Relaxed structures from a DFT study of interstitial F at the In core of the 30° Shockley partial in InP (F-43m)

They can include metastable forms and reference structures, such as a clean host or a free molecule. Learned potentials proposed many of the starting structures, and made any amorphous part.

The defect in the dipole's cell (FIn288P288, charge -1), relaxed in r2SCAN:
577
Lattice="22.3452 -20.4671 0.9988 21.172 20.4671 -0.9253 0 0 16.707" pbc="T T T"
P 13.007 9.791 -0.406
In 27.543 7.214 -0.253
P 27.513 9.774 -0.255
In 15.436 10.633 -0.275
In 29.909 10.646 -0.338
P 17.894 6.387 -0.228
P 25.135 6.372 -0.193
In 20.314 7.226 -0.193
P 20.285 9.781 -0.206
In 22.7 10.628 -0.203
P 15.468 13.192 -0.248
P 22.7 13.185 -0.162
In 17.891 14.047 -0.172
In 25.106 14.035 -0.198
P 17.965 16.603 -0.079
P 25.131 16.591 -0.113
In 20.387 17.472 -0.056
In 15.859 0.442 0.034
In 22.94 0.414 0.023
P 13.522 -0.48 0.14
In 27.997 -2.976 0.233
In 13.548 -3.037 0.294
P 30.531 -7.226 0.391
P 32.976 -3.738 0.366
In 11.178 -6.572 0.483
In 32.951 -6.315 0.482
P 11.226 -4.053 0.495
P 8.735 -7.277 0.624
In 6.347 -3.005 0.739
In 35.418 -2.916 0.845
P 6.396 -0.441 0.874
In 4.062 0.471 0.995
P 42.963 -0.438 1.099
In 40.565 0.429 1.162
P 4.411 3.005 1.248
P 35.624 -0.387 1.272
In 6.861 3.836 1.306
P 6.926 6.392 1.421
In 35.935 3.88 1.499
P 9.977 -0.636 1.631
P 35.97 6.435 1.576
In 9.362 7.21 1.617
P 11.893 2.922 1.718
P 33.524 3.131 1.694
In 31.149 7.283 1.696
P 31.127 9.834 1.733
In 11.797 10.678 1.664
In 14.303 3.827 1.843
P 14.244 6.384 1.763
P 28.76 6.387 1.829
P 16.655 9.786 1.823
In 26.312 10.625 1.838
In 28.82 3.825 1.89
P 21.521 6.376 1.904
In 16.67 7.229 1.85
In 23.934 7.222 1.895
P 23.902 9.779 1.883
In 19.075 10.634 1.88
P 19.092 13.192 1.919
P 26.304 13.183 1.876
In 21.507 14.046 1.935
P 31.263 -0.449 1.977
P 19.18 2.975 1.952
P 26.419 2.969 1.959
In 21.594 3.821 1.966
P 21.566 16.604 2.029
In 23.976 17.47 2.001
P 24.174 -0.442 2.109
In 12.246 0.411 2.143
In 19.346 0.426 2.133
In 26.577 0.415 2.07
In 21.932 -16.62 2.249
P 16.944 -0.427 2.185
P 19.528 -17.48 2.292
P 22.017 -14.061 2.341
In 24.427 -13.21 2.344
In 21.993 -6.393 2.34
P 21.928 -3.838 2.263
In 17.101 -2.981 2.3
In 24.342 -2.992 2.27
In 33.511 0.663 2.329
In 17.199 -13.198 2.397
P 24.448 -10.65 2.373
P 17.2 -10.64 2.429
In 19.607 -9.797 2.376
In 26.867 -9.804 2.417
P 19.582 -7.239 2.359
P 26.858 -7.246 2.385
In 14.751 -6.406 2.45
P 14.707 -3.846 2.41
P 29.234 -3.836 2.355
In 31.655 -2.944 2.391
In 29.28 -6.391 2.459
In 9.963 -3.102 2.478
P 31.73 -10.683 2.561
In 12.37 -9.81 2.575
P 12.352 -7.259 2.616
P 34.165 -7.215 2.599
In 7.532 -6.434 2.72
In 36.599 -6.392 2.826
P 7.559 -3.882 2.778
In 7.827 0.431 2.803
P 36.658 -3.835 2.917
In 39.105 -3.002 3.016
P 2.976 -0.437 3.101
P 39.372 -0.456 3.235
In 0.585 0.437 3.161
In 36.979 0.383 3.347
P 8.138 2.931 3.378
P 37.095 2.964 3.569
In 10.594 3.727 3.745
P 10.586 6.311 3.727
In 34.774 7.264 3.67
In 32.384 3.994 3.798
P 32.339 6.522 3.797
In 13.002 7.216 3.833
P 13.007 9.788 3.771
In 29.925 10.654 3.833
In 27.558 7.236 3.918
P 27.521 9.794 3.919
In 15.433 10.639 3.901
P 15.457 13.2 3.926
P 15.525 2.971 3.969
P 30.034 2.974 3.964
In 17.953 3.817 4.026
In 25.209 3.822 4.036
P 17.886 6.374 3.951
P 25.149 6.38 3.979
In 20.306 7.222 3.986
P 20.286 9.78 3.968
In 22.701 10.633 3.974
P 22.715 13.193 4.012
In 17.881 14.046 4.009
In 25.124 14.051 3.979
In 30.127 0.395 4.107
P 22.807 2.969 4.062
P 17.944 16.602 4.112
P 25.191 16.614 4.06
In 20.363 17.467 4.126
P 20.58 -0.438 4.207
P 27.734 -0.448 4.197
In 15.66 0.426 4.236
In 22.975 0.418 4.188
P 23.131 -17.473 4.336
In 25.55 -16.611 4.342
In 20.718 -2.991 4.346
In 18.315 -16.633 4.394
P 25.637 -14.054 4.435
In 20.796 -13.212 4.43
P 23.208 -7.243 4.436
P 18.316 -3.842 4.381
P 25.565 -3.845 4.377
In 27.986 -2.99 4.418
P 13.22 -0.434 4.37
P 18.392 -14.067 4.474
In 28.058 -13.206 4.501
P 20.813 -10.649 4.464
P 28.094 -10.644 4.517
In 15.998 -9.805 4.529
In 23.225 -9.801 4.457
P 15.973 -7.249 4.521
In 18.375 -6.398 4.451
In 25.627 -6.4 4.462
P 32.992 -3.725 4.542
In 13.475 -2.987 4.478
P 13.597 -10.654 4.626
In 30.521 -9.791 4.629
P 30.536 -7.219 4.567
In 11.11 -6.353 4.675
In 32.956 -6.306 4.658
P 11.055 -3.76 4.691
P 8.73 -7.255 4.798
In 6.434 -2.996 4.907
In 35.46 -2.958 5.019
P 6.741 -0.437 4.997
In 4.295 0.429 5.136
In 33.6 0.655 5.126
P 42.883 -0.442 5.29
In 40.491 0.432 5.371
P 4.449 2.984 5.411
P 35.849 -0.465 5.486
In 6.886 3.819 5.462
P 6.936 6.381 5.585
In 35.967 3.886 5.698
P 35.98 6.44 5.735
P 33.568 3.108 5.842
In 9.366 7.209 5.785
In 11.796 10.678 5.838
P 11.841 2.888 5.925
P 14.229 6.36 5.944
In 31.143 7.293 5.912
P 31.125 9.841 5.915
In 14.273 3.796 6.032
In 28.803 3.831 6.026
P 28.754 6.393 6
In 16.657 7.217 6.026
P 16.649 9.777 5.996
In 26.31 10.619 6.018
P 19.188 2.975 6.127
P 26.406 2.969 6.127
In 21.601 3.82 6.145
P 21.523 6.375 6.078
In 23.936 7.22 6.065
P 23.901 9.776 6.059
In 19.072 10.626 6.054
P 19.096 13.183 6.089
P 26.297 13.176 6.059
In 21.509 14.045 6.106
P 31.474 -0.378 6.181
P 21.575 16.603 6.192
In 23.984 17.478 6.158
P 16.967 -0.437 6.281
P 24.146 -0.446 6.301
In 19.362 0.424 6.268
In 26.539 0.416 6.272
In 21.917 -16.617 6.43
P 21.924 -3.84 6.449
P 19.51 -17.479 6.477
P 22.009 -14.058 6.51
In 24.418 -13.199 6.518
P 24.448 -10.641 6.548
P 19.58 -7.238 6.544
In 21.991 -6.396 6.521
P 14.708 -3.857 6.536
P 29.261 -3.813 6.529
In 17.1 -2.99 6.456
In 24.337 -2.995 6.452
In 17.207 -13.195 6.578
P 17.202 -10.637 6.614
In 19.608 -9.797 6.559
In 26.869 -9.795 6.596
P 26.868 -7.235 6.561
In 14.756 -6.415 6.608
In 29.292 -6.374 6.636
In 31.685 -2.901 6.57
In 12.102 0.403 6.565
P 31.731 -10.685 6.734
In 12.372 -9.819 6.705
P 12.355 -7.269 6.699
P 34.162 -7.218 6.775
In 7.525 -6.449 6.906
In 9.925 -3.101 6.921
In 36.597 -6.401 7.015
P 7.526 -3.901 6.999
P 36.649 -3.848 7.122
In 39.084 -2.986 7.206
P 3.01 -0.427 7.189
In 7.682 0.448 7.231
In 0.612 0.437 7.276
P 39.309 -0.437 7.46
In 36.919 0.486 7.609
P 8.092 2.967 7.58
P 9.932 -0.627 7.745
P 37.072 3.03 7.809
In 34.767 7.291 7.825
In 10.561 3.746 7.942
In 32.348 3.89 7.92
P 10.576 6.324 7.907
P 13.006 9.79 7.947
P 32.356 6.452 7.968
In 12.997 7.219 8.01
In 29.908 10.646 8.013
P 15.554 2.976 8.142
P 29.977 3.002 8.122
P 17.894 6.388 8.126
In 27.544 7.214 8.097
P 20.284 9.782 8.146
P 27.512 9.774 8.097
In 15.436 10.631 8.078
P 15.468 13.19 8.103
In 30.183 0.458 8.213
P 22.811 2.967 8.245
In 17.968 3.836 8.197
In 25.221 3.816 8.222
P 25.135 6.372 8.156
In 20.314 7.227 8.162
In 22.699 10.628 8.152
P 22.699 13.185 8.191
In 17.892 14.04 8.179
In 25.105 14.035 8.157
P 25.13 16.591 8.241
P 27.784 -0.433 8.343
P 17.969 16.595 8.27
In 20.389 17.47 8.297
P 20.533 -0.433 8.393
In 15.858 0.441 8.388
In 22.94 0.414 8.376
P 23.146 -17.475 8.497
In 25.563 -16.613 8.497
In 20.701 -2.985 8.524
P 13.521 -0.48 8.494
In 18.302 -16.63 8.583
P 18.411 -14.065 8.645
P 25.635 -14.056 8.6
In 20.807 -13.209 8.606
P 20.82 -10.647 8.642
In 23.23 -9.798 8.636
P 23.216 -7.24 8.612
In 18.36 -6.392 8.63
In 25.633 -6.394 8.637
P 18.293 -3.833 8.56
P 25.577 -3.838 8.552
In 13.547 -3.037 8.65
In 27.998 -2.976 8.588
In 28.061 -13.22 8.668
P 28.093 -10.655 8.69
In 15.982 -9.8 8.71
P 15.953 -7.238 8.703
P 30.53 -7.228 8.744
P 32.978 -3.742 8.722
P 13.567 -10.617 8.799
In 30.518 -9.8 8.803
In 11.178 -6.573 8.845
In 32.95 -6.318 8.836
P 11.225 -4.053 8.851
P 8.734 -7.278 8.974
In 6.346 -3.005 9.094
In 35.425 -2.93 9.2
P 6.395 -0.441 9.228
In 4.061 0.47 9.348
P 42.969 -0.441 9.452
In 40.571 0.425 9.519
P 35.632 -0.412 9.63
P 4.409 3.005 9.6
In 6.859 3.835 9.659
P 6.924 6.391 9.775
P 36.003 6.482 9.862
P 9.977 -0.637 9.988
P 33.477 3.049 9.972
In 35.857 3.926 9.991
In 9.36 7.208 9.97
In 11.796 10.675 10.017
P 11.892 2.922 10.072
P 14.244 6.384 10.117
In 31.132 7.292 10.057
P 31.129 9.841 10.08
In 14.302 3.827 10.197
P 28.751 6.38 10.175
In 16.669 7.229 10.204
In 23.937 7.221 10.248
P 16.654 9.785 10.177
P 23.904 9.778 10.237
In 19.075 10.633 10.234
In 26.315 10.623 10.194
P 26.305 13.181 10.23
P 31.247 -0.471 10.336
P 19.182 2.975 10.306
P 26.433 2.971 10.312
In 21.597 3.82 10.322
In 28.846 3.816 10.264
P 21.523 6.376 10.257
P 19.092 13.19 10.273
In 21.506 14.045 10.29
In 26.577 0.418 10.425
P 21.566 16.602 10.383
In 23.976 17.469 10.355
P 16.945 -0.428 10.538
P 24.175 -0.44 10.461
In 12.245 0.41 10.498
In 19.346 0.426 10.487
P 19.544 -17.483 10.639
In 21.941 -16.619 10.598
P 21.929 -3.835 10.616
In 24.343 -2.99 10.623
P 22.008 -14.061 10.691
In 17.219 -13.184 10.734
In 24.42 -13.211 10.696
P 24.446 -10.652 10.726
In 19.611 -9.789 10.732
P 26.854 -7.25 10.738
P 19.586 -7.233 10.713
In 21.996 -6.39 10.693
P 29.227 -3.846 10.709
In 17.1 -2.983 10.654
In 31.647 -2.958 10.747
In 33.505 0.622 10.681
P 17.208 -10.628 10.785
In 26.864 -9.808 10.77
In 14.75 -6.41 10.806
In 29.276 -6.399 10.813
P 14.707 -3.849 10.764
In 9.963 -3.103 10.834
P 31.728 -10.685 10.914
In 12.388 -9.837 10.946
P 12.356 -7.277 10.967
P 34.164 -7.22 10.952
In 7.534 -6.437 11.073
P 7.559 -3.884 11.132
In 36.6 -6.401 11.181
In 7.826 0.431 11.158
P 36.664 -3.847 11.273
In 39.114 -3.021 11.37
P 2.977 -0.438 11.455
In 0.587 0.437 11.515
P 39.393 -0.482 11.588
In 37.001 0.35 11.697
P 8.136 2.931 11.731
P 37.158 2.903 11.928
F 34.794 4.799 12.034
In 34.785 7.131 12.036
In 10.593 3.727 12.099
In 32.506 4.017 12.141
P 10.585 6.31 12.081
P 13.006 9.787 12.125
P 32.29 6.549 12.157
In 13.001 7.215 12.187
In 29.931 10.651 12.187
P 15.525 2.97 12.323
P 30.086 2.983 12.32
P 17.887 6.374 12.305
P 25.15 6.378 12.332
In 20.308 7.222 12.34
In 27.561 7.231 12.27
P 20.287 9.78 12.323
P 27.526 9.79 12.273
In 15.432 10.637 12.256
In 22.702 10.632 12.328
P 15.457 13.197 12.284
In 25.125 14.05 12.332
P 22.814 2.97 12.416
In 17.953 3.817 12.38
In 25.221 3.819 12.39
P 22.715 13.192 12.367
In 17.882 14.039 12.366
P 25.191 16.613 12.414
P 27.732 -0.451 12.55
In 22.976 0.419 12.541
In 30.119 0.413 12.457
P 17.947 16.593 12.471
In 20.364 17.466 12.48
P 20.581 -0.438 12.56
In 15.66 0.425 12.59
P 23.133 -17.473 12.69
In 18.335 -16.639 12.742
In 25.55 -16.612 12.695
P 18.317 -3.842 12.734
P 25.564 -3.846 12.731
In 20.718 -2.99 12.7
P 13.221 -0.436 12.723
P 18.383 -14.067 12.829
P 25.632 -14.055 12.788
In 20.786 -13.214 12.785
P 20.815 -10.65 12.817
In 23.225 -9.802 12.811
P 23.208 -7.243 12.789
In 18.373 -6.399 12.804
In 25.627 -6.401 12.815
In 13.475 -2.989 12.831
In 27.985 -2.991 12.771
In 28.054 -13.208 12.854
P 28.092 -10.646 12.87
In 15.975 -9.815 12.883
P 15.973 -7.255 12.874
P 30.533 -7.224 12.921
P 32.991 -3.733 12.895
P 13.602 -10.716 12.98
In 30.519 -9.795 12.982
In 11.117 -6.364 13.027
In 32.954 -6.311 13.011
P 11.057 -3.769 13.043
P 8.733 -7.258 13.151
In 6.434 -2.998 13.261
In 35.46 -2.969 13.372
P 6.74 -0.438 13.351
In 4.295 0.429 13.49
In 33.594 0.64 13.485
P 42.886 -0.443 13.645
In 40.494 0.432 13.723
P 35.849 -0.481 13.833
P 4.448 2.984 13.766
In 6.884 3.819 13.817
In 35.893 3.951 13.938
P 6.935 6.381 13.937
In 9.365 7.208 14.139
P 36.019 6.504 14.176
In 11.796 10.677 14.192
P 11.841 2.887 14.279
P 33.54 3.057 14.263
P 14.23 6.36 14.298
In 31.12 7.302 14.263
P 31.128 9.849 14.275
In 14.273 3.796 14.386
In 28.829 3.821 14.363
P 21.525 6.375 14.432
P 28.742 6.385 14.362
In 16.658 7.217 14.379
In 23.939 7.218 14.419
P 16.65 9.776 14.351
P 23.903 9.775 14.413
In 19.073 10.625 14.409
In 26.314 10.617 14.369
P 19.096 13.183 14.447
P 26.299 13.174 14.412
P 31.46 -0.394 14.528
P 19.189 2.975 14.48
P 26.421 2.971 14.483
In 21.603 3.82 14.496
In 21.51 14.044 14.46
P 21.575 16.603 14.547
In 23.983 17.478 14.512
P 16.967 -0.437 14.635
In 19.362 0.424 14.621
In 26.54 0.418 14.623
P 24.147 -0.444 14.655
P 19.523 -17.479 14.834
In 21.925 -16.616 14.787
P 21.926 -3.836 14.803
In 17.1 -2.99 14.809
In 24.339 -2.993 14.804
P 22.004 -14.057 14.866
In 17.23 -13.169 14.95
In 24.414 -13.199 14.872
P 24.447 -10.641 14.902
In 19.616 -9.784 14.911
In 26.868 -9.797 14.95
P 19.585 -7.228 14.898
P 26.865 -7.238 14.915
In 21.995 -6.39 14.875
P 14.708 -3.859 14.89
P 29.255 -3.82 14.882
In 31.677 -2.908 14.919
In 12.103 0.403 14.918
P 17.213 -10.616 14.966
In 12.387 -9.841 15.037
In 14.755 -6.417 14.958
In 29.289 -6.379 14.988
P 31.73 -10.685 15.089
P 12.359 -7.283 15.053
P 34.162 -7.218 15.13
In 7.528 -6.452 15.259
In 9.927 -3.103 15.271
In 36.596 -6.401 15.372
P 7.527 -3.903 15.352
P 36.647 -3.847 15.481
P 3.009 -0.427 15.543
In 39.082 -2.985 15.559
In 0.611 0.437 15.631
In 7.683 0.448 15.584
P 39.306 -0.435 15.811
In 36.915 0.486 15.948
P 8.092 2.967 15.934
P 9.932 -0.628 16.096
P 37.073 3.034 16.072
In 34.764 7.304 16.228
In 10.561 3.747 16.295
In 32.352 3.891 16.317
P 10.577 6.325 16.26
P 32.354 6.455 16.314
In 12.998 7.22 16.363
P 15.554 2.976 16.495
P 29.981 3 16.487
In 17.968 3.836 16.55
In 30.182 0.455 16.558
P 22.81 2.967 16.597
In 25.22 3.816 16.568
P 20.534 -0.432 16.747
P 27.784 -0.434 16.696
P 23.145 -17.474 16.858
In 18.306 -16.624 16.931
In 25.563 -16.613 16.855
P 18.294 -3.832 16.914
P 25.576 -3.837 16.906
In 20.701 -2.985 16.877
P 18.414 -14.061 17.018
P 25.636 -14.055 16.953
In 20.81 -13.207 16.97
In 28.062 -13.219 17.021
P 28.094 -10.654 17.044
P 20.822 -10.646 16.995
In 23.232 -9.797 16.991
P 23.217 -7.239 16.966
In 18.361 -6.39 16.983
In 25.634 -6.393 16.991
In 15.982 -9.797 17.059
P 15.954 -7.236 17.056
P 13.565 -10.607 17.165
In 30.519 -9.798 17.158
